DFT-r2SCAN run on Pb8Ti15MoO40 (space group Cm), (110) surface finished: surface energy = 0.58 J/m²
r²SCAN+rVV10 run on KAs(001) slab (space group P2_12_12_1) finished: surface energy = 0.31 J/m²